Computed values

bare (111)-oriented iridium surface, ordered monolayer of the sulfonic acid C6H6O3S (R-SO3H → RSO3* + ½ H2, R = phenyl), molecules packed at 3.93 per nm², 2 to a cell
functional: r2SCAN+rVV10 on rev-vdW-DF2 geometries
remark: not checked against measurements
substrate work function before coating: 5.64 eV

bare Co(0001), ordered monolayer of the carboxylic acid C12H22O2 (R-COOH → RCOO* + ½ H2, R = undec-10-enyl), 5.44 molecules per nm², 2 per cell
functional: optB88-vdW on rev-vdW-DF2 geometries
remark: not checked against measurements; noisy by about 0.05 eV
substrate work function before coating: 5.24 eV